DFT results

| Compound | Case | Theory | Remark | Initial-state part of the O 1s shift (relative to O bonded to 2 O in gaseous O3) [eV] |
|---|---|---|---|---|
| hydroxylated monoclinic HfO2(-111), with 2.3 terminal OH and 2.3 bridging OH per nm² | O atom (in C9H24HfN3O3; bonded to 2 O, and to Hf of the surface) of the adsorbed product of the step O-Hf(NEtMe)3* + O3 → O-Hf(NEtMe)2(NMeCHMe-OOOH)* (earlier: Hf(NEtMe)4 binds at O-H and loses NEtMe as HNEtMe), coverage 0.76 per nm² | r2SCAN ΔSCF on r2SCAN+rVV10 geometries | not checked against measurements; the product may have lower forms | -3.55 |